crystal  space group  system  theory  computed band gap [eV]  observed
Mg5O6Zn  P4/mmm  at p = 3 GPa  PBEsol  2.85  -
BeTe2Zn  I-42d  -  HSE06  2.81  -
Cl2Ir2OS  Pm  -  DD-PBE0  2.10  -
In2Al2N3P  C2  -  WC  0.46  -
beta-Ga2O3  C2/m  +2% uniaxial strain along [010]  PBE0  4.80  unstrained Ga2O3 (β, C2/m): band gap = 5.0 eV
CoLa3Sn  Pm-3m  +1.6% (111) biaxial strain, out-of-plane dimension fixed  HSE06  0.00  -
Au2LaO6Sc  P2/m  -  vdW-DF-C09  0.00  -
Cl2ILi  P63/mmc  -  GAM  0.92  -